Simulation summary

Compound	Symmetry	Case	Functional	Remark	¹⁷O hyperfine coupling (Axx + Ayy + Azz)/3 [MHz]	Axial component of the ¹⁷O hyperfine tensor, (A∥ − A_iso)/2 [MHz]	Electric quadrupole interaction constant eQV_zz/h of O-17 [MHz]	Site spin magnetisation (Voronoi-cell integration) [electrons]
monoclinic HfO2	P21/c	interstitial Ru, charge -1, spin 1/2, about C1 symmetry, nucleus: O with 4 Hf at 2.18 to 2.32 Å and 1 Ru at 2.28 Å, 2.28 Å from the atom with the most spin	PBEsol on HSE06 geometries	this charge is never the stable one	-74.5	-13.2	-1.98	0.092